{"compound": "low-density amorphous InGaZnO4 (5.53 g/cm³)", "system": "In atom (neighbours O at 2.06, 2.19, 2.24 and 2.32 Å; H at 1.73 Å; nearest metal Zn at 2.94 Å; 1.73 Å from the defect) at an O vacancy holding one H (charge +1; as H on metal; the missing O was bonded to 3 Ga and 1 Zn; nearest metals Ga at 2.1 Å, Zn at 2.2 Å, Ga at 2.4 Å, Ga at 2.5 Å and Ga at 3.1 Å)", "method": "r2SCAN meta-GGA", "remark": "not checked against measurements; a learned potential made the glass; the structure isn't a minimum in HSE06; without the cell's charged background, about 0.2 eV higher per unit of positive charge; with the core hole its sign may differ", "In 1s XPS binding energy shift (initial-state approximation) referenced to the mean of all In sites in the defect-free film [eV]": 0.39, "initial-state ΔBE(In 1s) vs. the same atom without the defect [eV]": 0.48}